First-principles data

Crystal & Symmetry & Case & Functional & Remark & NH$_3$ adsorption energy (RPBE) [eV] \\
\hline
monoclinic VInO$_4$ & C2/m & (110) surface plane & RPBE & - & -0.69 \\
Nb4N5 & I4/m & (001) surface, slab: large & RPBE & - & -0.56 \\
Cu$_{15}$Sb$_4$BTe$_{20}$ & I$\bar{4}$ & slab: large & RPBE & −0.92 eV on another face & -0.38 \\